At the transition-state theory on rev-vdW-DF2//r²SCAN+rVV10 level, the reaction Ru(C6H6)(chd) → Ru(C6H6)* + chd (Ru(C6H6)(chd) = (benzene)(1,3-cyclohexadiene)ruthenium) on non-crystalline Ta₂O₅ with 4.7 surface OH groups per square nanometer (10 Pa gas pressure, 1.27 nm² cell) (remark: this method missed its lab check on sticking probabilities; a lower path may exist; one patch of a glass that a learned potential made; the saddle may be that of another motion; the slab has a lower form; with estimated vibrations) shows a decadic logarithm of the rate coefficient in s⁻¹ for reaction out of the adsorbed state at 250 °C of -9.7.